With LAK + Landauer transport, we obtain for the Σ5 (210)[001] symmetric tilt grain boundary in bcc Mo (remark: the same calculation in r2SCAN missed its lab check) a specific resistance (resistance × area) of 0.991 fΩ m², a 1 − T̄ (T̄ = mean electron transmission probability) of 53.6 % and an area-normalized Landauer conductance of 0.5410 ×10¹⁵ S/m².
With r2SCAN+rVV10//rev-vdW-DF2, we obtain for the reaction RhCl(PF3)2(g) + 1/3 Al(CH3)3(g) → Rh(s) + 1/3 AlCl3(g) + 2 PF3(g) + 1/2 C2H6(g) (remark: this method missed its lab check, putting depositions too far uphill) a reaction energy without zero-point or thermal corrections of -1.01 eV, a reaction free energy at 200 °C with each gas at 1 bar of -1.99 eV, a reaction free energy at 300 °C with each gas at 1 bar of -2.18 eV and a reaction free energy at 400 °C with each gas at 1 bar of -2.36 eV.
With r2SCAN-D4//PBE0-D3(BJ), we obtain for the gas-phase reaction SiCl3OCH(CH2N(CH3)2)(CH3) → CH3N(CH3)CH2C(CH3)O + SiHCl3 (remark: the same calculation in ωB97M-V missed its lab check on main-group barriers) a one-step enthalpy of activation, 298 K of 234.9 kJ mol⁻¹.
Calculations on the gas-phase dissociation InMe3(SMe2)⁻ (in loosely held pieces) → InMe2(SMe2) + CH3⁻ with ωB97M-V//ωB97X-D3(BJ) (remark: not checked against measurements; the ion is at best metastable; a dipole-bound anion wouldn't show in this basis) yield an energy change on dissociation at 0 K of 2.70 eV.
With r2SCAN + Boltzmann transport, we obtain for hcp Ru(11-20) with a flat, clean surface (80 Å² surface cell) (remark: this method missed its lab check) a diffuse scattering fraction 1 - p (0 for specular scattering) of 0.628, a surface-scattering contribution to the resistivity–thickness product per surface, thick-film limit, averaged over current directions of 4.84 μΩ cm nm, a surface-scattering contribution to the resistivity–thickness product per surface, thick-film limit, current along [0001] of 2.55 μΩ cm nm, a surface-scattering contribution to the resistivity–thickness product per surface, thick-film limit, current along [1-100] of 7.12 μΩ cm nm, a fraction of drift momentum lost in electron scattering, 1 - p, before relaxation (0 if specular) of 0.643 and a (ρ − ρ_bulk)·d per surface of a thick film in the fully diffuse limit of 7.70 μΩ cm nm.
With DFT (r2SCAN), we obtain for a Zn atom (bonded to 4 O; 3.73 Å from the defect) at an O vacancy (charge +2; the missing O was bonded to 1 In and 3 Zn; nearest metals In at 2.1 Å, Zn at 2.3 Å, Zn at 2.7 Å, Zn at 3.1 Å and Zn at 3.2 Å) in non-crystalline In-Zn oxide of metal composition In:Zn = 1:3 (remark: not checked against measurements; a learned potential made the glass; without the cell's charged background, about 0.2 eV higher per unit of positive charge; with the core hole its sign may differ) an initial-state ΔBE(Zn 1s) vs. the Zn mean in the defect-free film of 0.06 eV and a change in the atom's initial-state Zn 1s binding energy on introducing the defect of 0.05 eV.
With HSE06+rVV10 on r2SCAN+rVV10 geometries, we obtain for one Ir atom on free-standing graphene with a divacancy whose 4 rim atoms each carry one H (remark: the same calculation in r2SCAN+rVV10 missed its lab check) an energy at the penetration transition state, referenced to the free atom of -2.00 eV and an energy at the through-sheet saddle point with respect to an adatom on the defect-free sheet of -0.82 eV.
Calculations on gaseous RuI⁻ (quintet, anion of: ruthenium monoiodide) with ωB97M-V//ωB97X-D3(BJ) (remark: the triplet is spin-contaminated, so the true gap may differ much) yield an Eel(S = 1) − Eel(S = 2) of 0.15 eV.
With RPBE//rev-vdW-DF2, we obtain for *HCO → *CO + *H on theta-CuAl2(001) (Al-terminated) an Ea from the adsorbed reactant of 1.38 eV.
Calculations on one impact of a neutral 25 eV Ar atom on Cl-terminated Si0.5Ge0.5(100)-(2×1) (one Cl per dimer atom) (incident along the normal, on a line that passes 1.58 Å from Cl 1.9 Å above the top and 1.82 Å from Si 2.5 Å below the top, slab at 0 K) with r2SCAN molecular dynamics (remark: the total energy wasn't well conserved; one trajectory, not a mean) yield a kinetic energy of all atoms neither sputtered nor reflected at the end of the run (586 fs) of 7.40 eV, a change in potential energy ΔU at the end of the trajectory, t = 586 fs of 7.47 eV and a total energy absorbed by the damping that represents the bulk at the final time of 586 fs of 7.22 eV.
With HSE06+rVV10 on r2SCAN+rVV10 geometries, we obtain for one manganese atom on an unsupported, defect-free monolayer of 1T-TiS2 (remark: not checked against measurements) an Eb for penetration through the sheet, from the landing site of 2.35 eV.
Calculations on a germanium atom occupying a gallium lattice site in monoclinic gallium oxide (on the 4i site with 4 O neighbours at a mean 1.85 Å) with DFT (r2SCAN) yield a net atomic charge of Ge from Bader analysis, defect charge state +1 of 2.47 e.
Calculations on a zinc atom occupying an aluminum lattice site in Al7GaN8 in Cm, monoclinic (an ordered alloy, on the 2a site with 4 N neighbours at a mean 1.90 Å) with DFT (r2SCAN) yield a number of unpaired electrons (q = 0) of 1 and a number of unpaired electrons (q = -1) of 0.0.
With ωB97M-V//PBE0-D3(BJ), we obtain for the gas-phase reaction ZnH(iPr) → ZnH2 + propene (remark: not checked against measurements) a Δ‡H at 298 K (one step) of 183.9 kJ mol⁻¹, a GTS − G_reactants at 298 K and 1 bar, single step of 184 kJ mol⁻¹, a GTS − G_reactants at 500 K and 1 bar, single step of 184 kJ mol⁻¹ and a GTS − G_reactants at 700 K and 1 bar, single step of 184 kJ mol⁻¹.
Calculations on rutile vanadium dioxide with rev-vdW-DF2 (remark: not checked against measurements; has imaginary modes; open d shells are described poorly without a U) yield a harmonic formation enthalpy at 298 K relative to solid V and gaseous O2 at 1 bar of -2.510 eV atom⁻¹.
With r2SCAN+rVV10, we obtain for the reaction SiH3Me → SiH2Me* + H* (SiH3Me = methylsilane) on amorphous Al2O3 with 7.2 OH per nm² (1.11 nm² cell) (remark: one patch of a glass that a learned potential made; the slab has a lower form) a dTS(Si–O) of the bond formed in the reaction of 1.91 Å, a dTS(H–Al) of the bond formed in the reaction of 1.73 Å, a Si–H separation at the saddle point for the bond that breaks of 1.70 Å and a lower bound on the imaginary frequency along the reaction coordinate at the transition state of 111 cm⁻¹.